formula	case	method	remark	mean initial-state O 1s binding-energy shift (relative to the same atoms without the defect) [eV]
glassy InGaZnO₄	12 O atoms (those within 4 Å of the defect) at an O vacancy (charge 0; the missing O was bonded to 2 Ga and 2 Zn; nearest metals Ga at 1.4 Å, Zn at 1.6 Å, Zn at 2.3 Å, Ga at 2.4 Å and Zn at 3.5 Å)	r²SCAN	not checked against measurements; a learned potential made the glass	0.02